Computed values

Within MGGAC, BaZrSi₂O₇ (space group C2) is found to have a me* of 2.58 m₀. Fe2CoSi (space group F-43m) (on the lattice of Fe2CoGe) was studied in BEEF-vdW (remark: without LO-TO splitting), where its highest Γ-point phonon frequency equals 289 cm-1.